{"formula": "a-InGaZnO4 obtained at a quenching rate of 3 K ps⁻¹", "case": "Ga atom (with a share of the trapped electrons; neighbours O at 1.82, 1.84 and 1.86 Å; nearest metal Ga at 2.37 Å; 1.73 Å from the defect) at an O vacancy (charge 0; the missing O was bonded to 3 Ga; nearest metals Ga at 1.7 Å, Ga at 1.9 Å, Ga at 2.4 Å, Ga at 2.8 Å and Zn at 3.3 Å)", "xc": "DFT (r2SCAN)", "remark": "such values missed their lab check; a learned potential made the glass", "quadrupole coupling C_Q of ⁷¹Ga [MHz]": 13.1, "field-gradient asymmetry η": 0.62}